Calculated properties

compound	symmetry	system	functional	remark	result
bulk solid GaF₃	R-3c	etch reaction GaF3(s) + TMEDA(g) → GaF3(TMEDA)(g) (TMEDA = tetramethylethylenediamine)	rev-vdW-DF2//r²SCAN+rVV10	only r2SCAN+rVV10 has a lab check's verdict	overall reaction energy per atom removed 0.19 eV
a-InGaZnO₄ cooled at a rate of 270 × 10¹² K/s	-	O atom (bonded to 2 In and 1 Ga; 3.02 Å from the defect) at an O vacancy (charge 0; the missing O was bonded to 2 In and 1 Zn; nearest metals Zn at 1.7 Å, In at 1.8 Å, In at 2.3 Å, Ga at 3.2 Å and Ga at 3.2 Å)	DFT (r2SCAN)	such values missed their lab check; a learned potential made the glass	quadrupole coupling C_Q of ¹⁷O 5.02 MHz; field-gradient asymmetry η 0.35
CH₃CH(CH₃)O-covered Si/Ti-terminated C54-TiSi₂(131) (a < b < c setting)	-	1.11 nm² surface supercell	rev-vdW-DF2	not checked against measurements; a forced packing, past saturation	mean formation energy per adsorbate (6.3 per nm², against CH4(g), H2O(g) and H2(g)) 1.37 eV
OH-terminated amorphous SiO₂ (4.1 OH nm⁻²)	-	thiophene adsorbed, 1.45 nm² periodic slab, gas held at 10 Pa	transition-state theory on ωB97M-V//r²SCAN+rVV10	not checked against measurements; one patch of a glass that a learned potential made; the reference surface relaxed to a lower form; the slab has a lower form	log10 of the equilibrium fractional coverage by the intact molecule, ignoring reactions (250 °C) -5.7
dimerized Si(100) (2×1) with a monolayer of H, one on each dimer atom	-	surface Si atom (bonded to H and 2 Si, and to F of the adsorbate; 0.1 Å above the adsorbate-free surface's top heavy atom) beside reacted hexafluorobutadiene (split into C4F5 (on Si) and F (on Si)), adsorption density 0.85 nm⁻²	r²SCAN on r²SCAN+rVV10 geometries	other products may be lower	Bader charge of Si (ground state) 1.43 e; Bader charge of Si (with the core hole, counting its charge) 0.45 e
beta-Si₃N₄	P6₃/m	vacancy–Mg complex (v_N–Mg_Si), defect charge 0, S = 1/2, N position (3 × Si, d_avg = 1.73 Å), ~Cs point symmetry	hybrid DFT (HSE06)	this charge is never the stable one	net spin on all the Mg atoms 0.12 electrons; net spin on all the N atoms 0.34 electrons; net spin on all the Si atoms 0.54 electrons
fluorinated monoclinic ZrO2(-111), with 18.0 F per nm²	-	reaction ZrCl* + 3 F* → Zr vacancy + ZrF3Cl(g) at a top Zr atom (originally bonded to already come out onto the surface, 6.4 Å from its site, and has 6 F), in a rebuilt form of the surface, 1.33 nm² cell	rev-vdW-DF2//r²SCAN+rVV10	not checked against measurements; the surface has many rebuilt forms, and lower ones may exist; the surface is metastable, as it has a lower form	desorption energy of the etch product 1.98 eV
the reaction CH2C(C)CH2* → CH2C(C)CH* + H* on Mo(111)	-	-	harmonic transition-state theory on r²SCAN+rVV10//rev-vdW-DF2	the same calculation in rev-vdW-DF2 missed its lab check on barriers	log10 of the forward rate constant in s⁻¹ (200 °C) 8.7; log10 of the forward rate constant in s⁻¹ (300 °C) 9.5; log10 of the forward rate constant in s⁻¹ (400 °C) 10.1; log10 of the backward rate constant in s⁻¹ (300 °C, per site at unit coverages) 3.5
atomic chlorine adsorbed on rhodium (211)	-	-	detailed balance with unit sticking on r²SCAN+rVV10//rev-vdW-DF2	the same calculation in rev-vdW-DF2 missed its lab check on binding energies; the slab's lower magnetic state isn't used	log10 of the desorption rate constant in s⁻¹ (200 °C) -28.4; log10 of the desorption rate constant in s⁻¹ (300 °C) -21.0; log10 of the desorption rate constant in s⁻¹ (400 °C) -15.8
HfZrO₄	P-1	F substituting for O (F_O), at the 2i position of the ordered alloy, a site surrounded by 1 Hf, 2 Zr and 1 O atoms at 2.20 Å on average	r²SCAN with HSE06 band edges + a polaron self-interaction correction	this method missed its lab check on levels	zero phonon line (hole capture at charge 0) 4.88 eV; relaxation energy (hole capture at charge 0) 0.70 eV; mean phonon energy (hole capture at charge 0) 71 meV; lower bound on the Huang Rhys factor (hole capture at charge 0) 9.9; classical barrier to nonradiative capture (hole capture at charge 0) 6.21 eV; emission width at 300 K (hole capture at charge 0) 0.56 eV
dissociation of adsorbed CHCC into adsorbed CCC and H on Ru(10-15)	-	-	rev-vdW-DF2	not checked against measurements	reaction energy (each species adsorbed separately) 0.32 eV
OH-terminated amorphous HfO₂ (6.7 OH nm⁻²)	-	reaction [C2H5O]* + Hf(OtBu)4 → OtBu* + [C2H5O]Hf(OtBu)3 (Hf(OtBu)4 = tetrakis(tert-butoxo)hafnium) at a full inhibitor layer of ethanol (bound by EtOH + OH* → C2H5O* + H2O; 5.9 per nm²), 1.19 nm² periodic slab, gas held at 10 Pa	transition-state theory on rev-vdW-DF2//r²SCAN+rVV10	not checked against measurements; crowded by its periodic images; from a constrained structure, not a true saddle; in the adsorbed product the ligand only bridges to the surface; one patch of a glass that a learned potential made; the constraint may raise the top; the separated products may be too high; with estimated vibrations	log10 of the net rate per site in s⁻¹, ignoring competing reactions (150 °C) -34.7; log10 of the net rate per site in s⁻¹, ignoring competing reactions (250 °C) -29.6; log10 of the net rate per site in s⁻¹, ignoring competing reactions (350 °C) -26.2
gas-phase reaction SiMe2(OMe)2 + NH3 → SiMe2(NH2)(OMe) + MeOH	-	-	ωB97M(2)//PBE0-D3(BJ)	not checked against measurements; the barrier from the reactants' complex may be much higher	activation enthalpy at 298 K (one step, from separated reactants) 132.9 kJ/mol
reaction GaH₂(AsH₃)(g) + e⁻ → GaH₂(g) + AsH₃⁺(g) + 2e⁻	-	-	CCSD(T)//ωB97X-D3(BJ)	not checked against measurements	thermochemical threshold energy at 0 K 10.03 eV
fivefold-coordinated site on the α-AlF₃ (01-12) surface	-	reaction Al(C2H5)2* + F* → Al vacancy + AlF(C2H5)2(g) at a top Al atom (originally bonded to 5 F), surface unit cell of 1.92 nm²	r²SCAN+rVV10	not checked against measurements	desorption energy of the etch product 2.98 eV
clean W(110) surface	-	C atom (in C2H5; bonded to 3 H and C, and to W of the surface; one of 2 alike) of reacted AlEt3 (split into C2H5Al (on W) and 2 × C2H5 (on W)), adsorption density 0.88 nm⁻²	PBEsol ΔSCF on r²SCAN+rVV10 geometries	its lab check passed, but had no case like this; other products may be lower	core-level C 1s binding energy (from the Fermi level, calibrated to one measured line) 285.32 eV
BaNi₁₂B₆	R-3m	geometry optimized at the r²SCAN level	hybrid DFT (HSE06)	-	ballistic conductance per area (across the (0001) plane) 0.373 ×10¹⁵ S/m²; ballistic conductance per area (across the (10-10) plane) 0.458 ×10¹⁵ S/m²; ballistic conductance per area (across the (11-20) plane) 0.452 ×10¹⁵ S/m²; ballistic conductance per area (across the (10-11) plane) 0.411 ×10¹⁵ S/m²
clean Cu(111) surface	-	reaction [C4H9S]* + Hf(OiPr)4 → OiPr* + [C4H9S]Hf(OiPr)3* (Hf(OiPr)4 = tetraisopropoxohafnium) at a full inhibitor layer of butanethiol (bound by BuSH → C4H9S* + ½ H2; 6.1 per nm²), 1.48 nm² periodic slab, gas held at 10 Pa	transition-state theory on rev-vdW-DF2//r²SCAN+rVV10	not checked against measurements; a higher saddle may lie on the way; a product has no bond to the surface, and might desorb; a surface atom is drawn up, over an unknown barrier; an inhibitor lifts off the surface, over an unknown barrier; an unconfirmed saddle; the product can fall back, so it assumes a further step that takes 1 s; the separated products may be too high; with estimated vibrations	log10 of the net rate per site in s⁻¹, ignoring competing reactions (150 °C) -40.3; log10 of the net rate per site in s⁻¹, ignoring competing reactions (250 °C) -35.9; log10 of the net rate per site in s⁻¹, ignoring competing reactions (350 °C) -32.9
added Cu atom in a-La₂Si₂O₇	-	for q = 0, averaged over cells with only the lowest-energy site of each counted	DFT (r2SCAN)	a learned potential made the glass; charge or spin leaves the guest in some cells	Bader charge of Cu 0.28 e; net spin moment 1 μB
Mn substituting for Mo at the (112)[1-10] symmetric tilt grain boundary in C11b MoSi2	-	one solute atom per 0.82 nm²	DFT (r2SCAN)	not checked against measurements	Rice-Wang change in the work of separation per solute atom (negative if embrittling) (solute at its most stable site on either fracture surface) -0.86 eV; change in the work of separation per area (solute at its most stable site on either fracture surface) -0.17 J/m²; free-surface segregation energy from a substitutional site in bulk MoSi2 (negative if bound) (solute at its most stable site on either fracture surface) -1.09 eV
SiH₂ on NH-terminated TiN(111), with 1 ML NH in the next-layer N sites	-	coverage 1.08 × 10¹⁴ cm⁻², molecular state	RPBE	an idealized termination	shortest bond from adsorbate Si to surface N 1.75 Å
ZrSi	Cmcm	random vacancies on the Si sublattice, Si-site fraction 12%, overall site fraction 6.2/100, no phonons, direction-averaged	LDA + Kubo-Greenwood on PBEsol geometries	not checked against measurements	residual resistivity 149 μΩ cm; residual resistivity per defect concentration 24 μΩ cm per % of sites
added Cu atom in a-GeS₂	-	Fermi level in the centre of the gap	PBEsol on r²SCAN geometries	not checked against measurements; a learned potential made the glass; no lower charge was tried; the guest binds to a flaw of the glass in some cells	most stable charge state -1 e
same-plane pair of adjacent sulfur vacancies in an isolated GaS monolayer	-	-	r²SCAN+rVV10	such values missed their lab check	transition level above valence band (+2/+1) -0.30 eV; transition level below conduction band (+2/+1) 3.10 eV; transition level relative to the vacuum level (+2/+1) -6.79 eV; transition level above valence band (+1/0) 0.32 eV; transition level below conduction band (+1/0) 2.49 eV; transition level relative to the vacuum level (+1/0) -6.18 eV